an N dangling bond (backed by three Ga) with O in place of the N near the interface of Al2O3 on Al0.25Ga0.75N(0001), 1.2 Å into the Al0.25Ga0.75N from interface 2, the N face, (000-1), of Al0.25Ga0.75N against Al2O3; hybrid DFT (HSE06) (remark: one site in one model; shallow levels aren't counted); stable charge state q for E_F anywhere in the Al0.25Ga0.75N band gap: 0.00 e